First-principles data

CH on δ-Ni2Si(100) in the b < a < c setting, Ni-terminated, precovered with Si (13.4 nm⁻²), slab cell with a surface area of 1.05 nm²; rev-vdW-DF2; shortest C–Si bond length between adsorbate and surface: 1.91 Å; intramolecular C–H bond length of the adsorbed species: 1.10 Å
CH on Si-terminated tetragonal WSi2(112) in the presence of preadsorbed chlorine (4.8 × 10¹⁴ atoms/cm²), slab cell with a surface area of 1.24 nm²; rev-vdW-DF2; shortest C–Si bond length between adsorbate and surface: 1.81 Å; shortest C–W bond length between adsorbate and surface: 2.29 Å; intramolecular C–H bond length of the adsorbed species: 1.10 Å
CH3N(CH2)CHC(CH2)O* on NiSi(010) (Ni/Si termination, cell with b < a < c); rev-vdW-DF2; shortest C–Si bond length between adsorbate and surface: 1.95 Å; shortest O–Si bond length between adsorbate and surface: 1.71 Å; d_max(C-C) within the adsorbate: 1.48 Å; intramolecular C–O bond length of the adsorbed species: 1.35 Å; maximum C–N bond distance in the adsorbate: 1.45 Å